DFT results

crystal & space group & system & functional & remark & result \\
\hline
InGaZnO$_4$ in the amorphous phase & - & O atom (bonded to 1 In and 3 Zn; 2.46 Å from the defect) at an O vacancy holding one H (charge +1; as H on metal; the missing O was bonded to 2 In and 2 Zn; nearest metals In at 2.0 Å, Zn at 2.2 Å, Zn at 2.2 Å, In at 2.6 Å and Zn at 3.2 Å) & LAK on r2SCAN geometries & such values missed their lab check; a learned potential made the glass & NQCC C_Q for ¹⁷O 1.83 MHz \\
clean α-Al$_2$O$_3$(0001) & - & surface Al atom (bonded to 3 O, and to C of the adsorbate; 0.6 Å above the adsorbate-free surface's top heavy atom; one of 2 alike) beside reacted AlMe3 (split into CH3Al (on O) and 2 × CH3 (on Al)), adsorbate coverage of 0.73 per nm² & r2SCAN ΔSCF on r2SCAN+rVV10 geometries & its lab check passed, but had no case like this; other products may be lower & ΔE$_B$(Al 2p3/2) relative to the substrate line -1.13 eV; initial-state component of the Al 2p3/2 binding energy shift with respect to the substrate line -1.41 eV; final-state relaxation term in BE(Al 2p3/2) − BE(substrate Al 2p3/2) 0.28 eV \\
Ti-alloyed polar Pca2₁ ZrO$_2$ with Ti on 6.25% of cation sites & - & 0 GPa, Zr$_{30}$Ti$_2$O$_{64}$ quasirandom supercell, single configuration & r2SCAN+rVV10 & not checked against measurements & ε$_∞$ (mean) 5.17 \\
BuNH2 adsorbed on W(110), with half a layer of O in threefold hollows (2×1) & - & adsorbed as the whole molecule, 0.88 per square nanometre & rev-vdW-DF2 & not checked against measurements & adsorption energy, defined as E(adsorbate/surface) − E(surface) − E(free adsorbate) -1.44 eV \\
bare Ge(100), with buckled dimers (p(2×2)) & - & GeH4 adsorbed, 1.28 nm² cell & transition-state theory on rev-vdW-DF2//r2SCAN+rVV10 & this method missed its lab check on desorption & Arrhenius activation energy of molecular desorption at 250 °C 0.21 eV; log10 k$_{des}$ (k$_{des}$ in s⁻¹) for desorption of the intact molecule at 150 °C 12.1; log10 k$_{des}$ (k$_{des}$ in s⁻¹) for desorption of the intact molecule at 250 °C 12.6; log10 k$_{des}$ (k$_{des}$ in s⁻¹) for desorption of the intact molecule at 350 °C 12.9; log10 k$_{des}$ (k$_{des}$ in s⁻¹) for desorption of the intact molecule at 450 °C 13.0 \\
polar orthorhombic (Pca21) Hf0.5Zr0.5O2 with Y on 12.5% of the cation sites and compensating vacancies on 3.12% of the O sites & - & (111) film at -2% biaxial strain, one quasi-random Hf14Zr14Y4O62 cell & r2SCAN+rVV10 & - & average Z*$_{Born}$(Y) 3.95 e; average Z*$_{Born}$(Hf) 5.16 e; average Z*$_{Born}$(Zr) 5.27 e; average Z*$_{Born}$(O) -2.61 e \\
orthorhombic Hf$_{0.5}$Zr$_{0.5}$O$_2$(100) film on an amorphous SiO$_2$ substrate & - & Hf atom (bonded to 6 O at 1.93 to 2.31 Å; 2.0 Å from the defect's centre; 1.4 Å into the orthorhombic Hf0.5Zr0.5O2 from the interface) at an O vacancy (charge 0; 1.8 Å into the orthorhombic Hf0.5Zr0.5O2 from the interface) in a stack & HSE06 ΔSCF & atoms' shifts narrowly missed their lab check; one small model of the interface; the alloy is an ordered stand-in; the frozen core made Hf's shifts 21% too large in test molecules & ΔBE (Hf 4f, same atom, with defect minus without) -0.64 eV \\
alpha-quartz silicon(IV) oxide & P3$_2$21 & V$_{\mathrm{O}}$-Mg$_{\mathrm{Si}}$, charge +1, spin 1/2, about C1 symmetry, nucleus: O with 1 Si at 1.57 Å and 1 Mg at 1.80 Å, 2.82 Å from the atom with the most spin & DFT-HSE06 & HSE06, which gave the structure, may spread the hole too far & isotropic hyperfine parameter a for ¹⁷O -12.4 MHz; anisotropic ¹⁷O hyperfine coupling constant b (A∥ = a + 2b) -8.56 MHz; ¹⁷O quadrupolar coupling constant C$_Q$ -2.44 MHz; asymmetry of the EFG tensor 0.04; net unpaired spin inside the atomic Voronoi polyhedron 0.051 electrons; s-projected spin magnetization within the atom's PAW sphere 0.002 electrons \\
free-standing ZrO$_2$ slab (parent phase: polar orthorhombic Pca21, orientation: (001), cation layers: 2) & - & P along [001], double-sided H$_2$O adsorption (2 per face) with 1 H⁺ removed at P+ and re-adsorbed at P−, all per 27 Å² cell & r2SCAN+rVV10 & not checked against measurements & surface energy per unit area (mean of both faces, relative to the crystal and free H2O at 0 K) -0.18 J/m2; excess energy over the bulk monoclinic (P21/c) polymorph and free H$_2$O molecules at 0 K -118.4 meV per cation; energy of the uncleaved crystal above the bulk monoclinic phase (space group P21/c) 34.8 meV per cation \\
amorphous oxide with a metal composition of In:Ga:Zn = 2:1:1 & - & Zn atom (neighbours O at 1.91, 1.92, 1.94 and 2.04 Å; nearest metal Zn at 2.86 Å; 2.08 Å from the defect) at an O vacancy (charge +2; the missing O was bonded to 3 In and 1 Zn; nearest metals Zn at 2.1 Å, In at 2.2 Å, In at 2.8 Å, In at 2.9 Å and Ga at 3.1 Å) & DFT-r2SCAN & such values missed their lab check; a learned potential made the glass; includes a lasting rearrangement of the glass & QCC C_Q for Zn-67 26.6 MHz; asymmetry η$_Q$ of the quadrupole coupling tensor 0.79 \\
Si (elemental silicon) & - & point defect Zn$_{\mathrm{i}}$, +1 charge state with 1 unpaired e⁻, excluding scattering by free carriers & HSE06 (partly with r2SCAN force constants) + T-matrix and Boltzmann transport & the same calculation in r2SCAN missed its lab check on dopants that give free carriers; leaves out scattering by the defect's spin or reorientation & number density of defects degrading the 300 K lattice thermal conductivity by 10% 3.6e+18 cm^-3; number density of defects degrading the 300 K lattice thermal conductivity by 50% 8.2e+19 cm^-3 \\
In- and Nb-codoped o-HfO$_2$ (Pca2₁), In at 6.25% and Nb at 6.25% of the cation sublattice & - & zero stress, single Hf$_{28}$In$_2$Nb$_2$O$_{64}$ SQS, homogeneous polarization switching via the tetragonal phase & HSE06 on r2SCAN+rVV10 geometries & not checked against measurements; the tetragonal structure is distorted & ferroelectric switching barrier 66.5 meV per formula unit \\
PEt3 adsorbed on bare Cu(111) & - & adsorbed as the whole molecule, 0.67 per square nanometre & rev-vdW-DF2 & - & min. d(P–Cu), adsorbate P to surface Cu 2.29 Å \\
cyclo[C(CH2CH3)(SiH3)CHCHCHCH] adsorbed on Co/Si-terminated CoSi2(110) & - & - & rev-vdW-DF2 & - & minimum bond length from adsorbed-species silicon to surface cobalt 2.20 Å; nearest-neighbour distance from adsorbate Si to surface Si 2.44 Å; minimum bond length from adsorbed-species hydrogen to surface cobalt 1.56 Å; minimum bond length from adsorbed-species hydrogen to surface silicon 1.72 Å; minimum bond length from adsorbed-species carbon to surface cobalt 2.16 Å; longest C-C bond length in the adsorbate 1.55 Å \\
pristine (100) surface of TiN & - & reaction Ru(chd)(CO)3 → C9H7O3Ru* + H* (by C-H scission, on the surface's metal atoms; Ru(chd)(CO)3 = tricarbonyl(1,3-cyclohexadiene)ruthenium) at a full inhibitor layer of pyridine (bound by pyridine → C5H4N* + ½ H2; 4.5 per nm²), supercell area 1.78 nm², p$_{gas}$ = 10 Pa & transition-state theory on optB88-vdW//r2SCAN+rVV10 & not checked against measurements; from a constrained structure, not a true saddle; its electronic state is in doubt; with estimated vibrations & log10 of the rate constant from the adsorbed state in s⁻¹ at 250 °C -21.0 \\
S-phase MgCuAl$_2$ & - & r2SCAN-optimized geometry with lattice parameters a < c < b & LAK + Boltzmann transport with a constant mean free path & the same calculation in r2SCAN missed its lab check & apparent charge-carrier density from the modulus of the mean Hall constant at 295 K 2.04 ×10²² cm⁻³; Hall mobility per nanometre of carrier mean free path (T = 295 K) 2.51 cm² V⁻¹ s⁻¹ \\
amorphous oxide with a metal composition of In:Ga:Zn = 1:1:2 & - & O atom (bonded to 2 In and 1 Zn; 2.66 Å from the defect) at interstitial H (charge -1; as H on metal; nearest metals Zn at 1.7 Å, In at 1.9 Å, Zn at 2.3 Å, Zn at 2.9 Å and Ga at 3.1 Å) & HSE06 on r2SCAN geometries & such values missed their lab check; a learned potential made the glass; usually not the lowest form at this charge; includes a lasting rearrangement of the glass & NQCC C_Q for ¹⁷O 4.69 MHz \\
HfSiO$_4$ (hafnium(IV) silicate) & I4$_1$/amd & point defect V$_{\mathrm{O}}$, charge +1, spin 1/2, about Cs symmetry, nucleus: Hf with 8 O at 2.09 to 2.27 Å, 3.65 Å from the atom with the most spin & DFT-HSE06 & this charge is never the stable one & net unpaired spin inside the atomic Voronoi polyhedron 0.009 electrons; s-projected spin magnetization within the atom's PAW sphere 0.001 electrons; l = 1 component of the spin population in the atom's PAW sphere 0.001 electrons; d-projected spin magnetization within the atom's PAW sphere 0.007 electrons \\
Td-tungsten(IV) telluride & - & crystal structure from r²SCAN, cell edges a, b, c in order of increasing length & LAK & without dispersion, so weakly bound layers or chains may lie too far apart; its Fermi surface is small, so slight doping could change this greatly & average Fermi velocity 3.31 ×10⁵ m/s \\
dissociation of HfF$_3$(NH$_2$)⁺ into HfF$_3$ and NH$_2$⁺ in the gas phase & - & - & ωB97M-V//ωB97X-D3(BJ) & not checked against measurements & energy of dissociation at 0 K 5.81 eV \\
the gas-phase reaction GeI4 + HF → GeFI3 + HI & - & - & transition-state theory on r2SCAN-D4//PBE0-D3(BJ) & not checked against measurements; the barrier from the reactants' complex may be much higher & log10(k$_{obs}$/s⁻¹) under pseudo-first-order conditions, 100 Pa co-reactant, 200 °C -8.4; log10(k$_{obs}$/s⁻¹) under pseudo-first-order conditions, 100 Pa co-reactant, 300 °C -6.3; log10(k$_{obs}$/s⁻¹) under pseudo-first-order conditions, 100 Pa co-reactant, 400 °C -4.9 \\
gaseous AuCl(PH3)⁺ & - & doublet, cation of: chloro(phosphine)gold & ωB97X-D3(BJ) & - & charge on the Au atom from Hirshfeld population analysis (HPA) 0.33 e; charge on the Cl atom from Hirshfeld population analysis (HPA) 0.21 e; q$_{Hirshfeld}$(PH3) 0.46 e; Hirshfeld spin population on the Au atom 0.17; Hirshfeld spin population on the Cl atom 0.81; integrated Hirshfeld spin density on the phosphine ligand 0.01 \\
Rh(111) (clean surface) & - & surface Rh atom (bonded to 9 Rh, and to Cl of the adsorbate; level with the adsorbate-free surface's top heavy atom; one of 10 alike) beside reacted GeCl4 (split into Ge (on Rh) and 4 × Cl (on Rh)), adsorbate coverage of 1.01 per nm² & r2SCAN+rVV10 & other products may be lower & min. Rh-Rh bond distance 2.62 Å; max. Rh-Rh bond distance 2.74 Å; Rh–Cl(ads) bond length 2.43 Å \\
fragmentation of PbO into lead and oxygen atoms in the vapor phase & - & - & r2SCAN-D4//ωB97X-D3(BJ) & not checked against measurements; an atom's spin-orbit lowering may be too small & dissociation energy at 0 K 4.10 eV \\
one Ge atom filling a monovacancy 0.7 Å beneath the Ru(10$\bar{1}$0) surface & - & Ge displaced from the lattice site after relaxation & rev-vdW-DF2 & this method missed its lab check on pure metals & substitution energy of Ge for Ru relative to bulk Ge and bulk Ru -1.26 eV; impurity segregation energy, E(this site) − E(same site type 4.6 Å deep) -1.59 eV \\
4H-carborundum & - & point defect Co$_{\mathrm{i}}$, 4H polytype, charge +1, spin 1, about C3v symmetry, nucleus: Si with 4 C at 1.87 to 1.88 Å, 3.96 Å from the atom with the most spin, mean of 3 alike & DFT-HSE06 & the isotropic part lacks core polarization & ²⁹Si isotropic hyperfine coupling constant -16.6 MHz; b(²⁹Si) (A∥ = a + 2b) -1.85 MHz \\
isolated neutral Ni–Pb atom pair & - & energetically most favorable electronic state identified & scalar-relativistic r2SCAN & - & excitation energy from the lowest to the next electron configuration found at 0.35 Å 0.86 eV; excitation energy from the lowest to the next electron configuration found at 0.9 Å 0.05 eV; excitation energy from the lowest to the next electron configuration found at 1 Å 0.23 eV; excitation energy from the lowest to the next electron configuration found at 1.3 Å 0.62 eV; excitation energy from the lowest to the next electron configuration found at 1.4 Å 0.07 eV; excitation energy from the lowest to the next electron configuration found at 1.5 Å 0.20 eV \\
MgO (magnesium monoxide) & - & point defect In$_{\mathrm{Mg}}$ & DFT-r2SCAN & this charge state isn't settled & shortest In–O separation, defect charge 0 2.26 Å; off-centre displacement of the In atom at charge 0 0.00 Å \\
Ga$_2$O$_3$ in the amorphous phase & - & Ga atom (bonded to 5 O; 3.71 Å from the defect) at interstitial H (charge -1; as H on metal; nearest metals Ga at 1.5 Å, Ga at 2.9 Å, Ga at 2.9 Å, Ga at 3.0 Å and Ga at 3.3 Å) & DFT-r2SCAN & not checked against measurements; a learned potential made the glass; usually not the lowest form at this charge; without the cell's charged background, about 0.2 eV higher per unit of positive charge; with the core hole its sign may differ & initial-state Ga 1s binding energy relative to the average for gallium in the defect-free film 0.31 eV; initial-state Ga 1s core-level shift (CLS) from the same atom's binding energy in the pristine structure -0.11 eV \\
bare C54-TiSi2(001) & - & O atom (bonded to H and O) of intact adsorbed H2O2, coverage 0.64 per nm² & RPBE ΔSCF on r2SCAN+rVV10 geometries & not checked against measurements; the thin slab distorts; the surface is metastable, as it has a lower form; at best metastable, as a reacted form is lower & ΔE$_B$(O 1s) relative to H$_2$O$_2$(g) (O bound to H and O) after adding Φ of the adsorbate-free surface -5.87 eV \\
P replacing Si at the (112)[1$\bar{1}$0] STGB in C11b MoSi$_2$ & - & in the boundary plane on an Si site, 1 solute per 0.82 nm² & DFT-r2SCAN & not checked against measurements; the solute relaxes over 1 Å off that site & energy change on moving the solute from a substitutional site in bulk MoSi$_2$ to the segregation site -0.78 eV \\
bare Mo(110) & - & C atom (in C5H4; bonded to H and 2 C, and to 2 Mo of the surface; one of 2 alike) of the adsorbed product of the step C5H5* → C5H4* + H* (earlier: Cp is adsorbed alone), coverage 0.89 per nm² & PBEsol ΔSCF on r2SCAN+rVV10 geometries & its lab check passed, but had no case like this; the product may have lower forms & BE(C 1s) relative to the Fermi edge with single-line experimental calibration 284.76 eV \\